First-principles data

When tetragonal Ti4MoIr3 in I4/mmm (on the lattice of Hf4MoIr3) is calculated with DFT (r2SCAN), the density of states within about 0.2 eV of the Fermi level is 0.562 states/eV per atom, the shear modulus (Hill average) is 51.27 GPa, the Young's modulus (Hill average) is 132.9 GPa, the elastic constant C11 is 187.6 GPa, the elastic constant C12 is 82.91 GPa and the elastic constant C13 is 48.10 GPa. We ran optB88-vdW on trigonal ZrPt2Se3Te3 in P3m1 and found that its density of states within about 0.2 eV of the Fermi level is 0.277 states/eV per atom. When orthorhombic Ti5Ta in Amm2 is calculated with MS-PBEl, the density of states within about 0.2 eV of the Fermi level is 1.314 states/eV per atom. We ran DFT (r2SCAN) on monoclinic CrPb in P2_1 and found that its density of states within about 0.2 eV of the Fermi level is 0.417 states/eV per atom and its largest spin moment on one atom is 4.001 μB. When trigonal WTiS2Se2 in P3m1 is calculated with r2SCAN+D3(BJ), the density of states within about 0.2 eV of the Fermi level is 0.260 states/eV per atom. We ran DFT-PBEsol on orthorhombic Ta2TiMoSi4 in Pmm2 and found that its density of states within about 0.2 eV of the Fermi level is 0.427 states/eV per atom. When BaIrIn2 in Cmcm (at 1 GPa) is calculated with DFT-PBEsol, the density of states within about 0.2 eV of the Fermi level is 0.452 states/eV per atom. We ran DFT-PBEsol on In in Fm-3m and found that its density of states within about 0.2 eV of the Fermi level is 0.432 states/eV per atom, its mean Fermi velocity is 14.97 10⁵ m/s and its energy relative to the I4/mmm structure is -0.28 meV/atom.